Simulation summary

pyroxene-type BiGaO₃ / a thermal average over PBEsol's bands (fitted to HSE06's) / electron conductivity effective mass (HSE06) 0.369 m₀
Y4TeS2 (space group R-3m) / r²SCAN+rVV10 / density 5.14 g cm⁻³ / formation energy with respect to competing phases 58 meV/atom / cohesive energy (E_coh) 5.46 eV atom⁻¹ / D(EF) 0.46 per eV per atom
HgZnS₂ (space group R3m, #160) / Boltzmann equation in r²SCAN / fractional contribution of intermode tunnelling to κph at room temperature from the phonon Boltzmann equation in r2SCAN 5.94 % / ratio of κL in the most conductive direction to that in the least conductive at room temperature (Boltzmann transport, r²SCAN) 1.69 / minimum over directions of the lattice thermal conductivity κl at room temperature from r2SCAN Boltzmann transport 1.18 W m⁻¹ K⁻¹ / mean relative spectral width of the phonon modes at room temperature from Boltzmann transport theory at the r²SCAN level 4.58 % / average κL (r2SCAN, 300 K) 1.7 W m⁻¹ K⁻¹
InTe (space group Fm3̄m, #225) / r²SCAN+rVV10 / spectral width of the transparent region above the lowest plasmon frequency 0.11 eV / width of the energy window where the principal components of Re ε differ in sign 0.00 eV / chroma C* 17 / CIE L* 73 / redness (a*) -10 / b* -13
α-quartz GeO₂, gap: G0W0 / MPB, on r²SCAN with the gap of G₀W₀@r²SCAN / shortest wavelength with anomalous dispersion in a waveguide 621 nm
Na5SiAs3 (space group P21/c) / AMSET without the carriers' screening of phonons (r²SCAN's bands fitted to HSE06's, with spin-orbit coupling) / hole mobility at 600 K (AMSET) 1 cm²/(V s) / AMSET-calculated p-type power factor maximized over carrier concentration at 600 K 2.7 μW/(cm K²) / Seebeck coefficient calculated with AMSET at 600 K and a hole concentration of 10¹⁹ cm⁻³ 529 μV K⁻¹ / p-type zT_max at 600 K for an assumed κ_lat 0.15 / hole drift mobility along the second-best axis at T = 600 K from AMSET 1 cm²/(V s) / polar optical phonon scattering rate of holes in the pure crystal at 600 K 532.9 per ps
Ti₃GaO (space group Cmcm, #63), spin-orbit: if heavy / r2SCAN meta-GGA / logarithmic average phonon frequency ω_log 22.9 meV / r2SCAN London penetration depth λL in the clean limit, including any SOC correction 75 nm / intrinsic coherence length ξ0 (r²SCAN, SOC-corrected where applicable) 97 nm / r2SCAN pairing gap variation over the Fermi surface, with spin-orbit correction if any 63 % / λ⟨ω²⟩ (r2SCAN, with any SOC correction) 461 meV²
KNdZnTe₃ (space group Cmcm, #63) / HSE06 hybrid DFT (remark: 4f levels left out) / calculated band gap Eg 2.03 eV
Sr₅Ta₄O₁₅ (space group P3̄m1, #164) / r2SCAN meta-GGA / cell volume per atom 13.3 Å³/atom
Y₂RuOs₃ (space group P6₃/mmc, #194) / r2SCAN meta-GGA / density 13.18 g cm⁻³ / formation energy with respect to competing phases -9 meV/atom / cohesive energy (E_coh) 6.82 eV atom⁻¹ / D(EF) 0.97 per eV per atom
Ca₂MnSbO₆ (space group C2/m, #12) / r²SCAN+U / bulk modulus B0 150 GPa
Y₄ZnTe₃ (space group Cmmm, #65) / r²SCAN+rVV10 / cell volume per atom 28.2 Å³/atom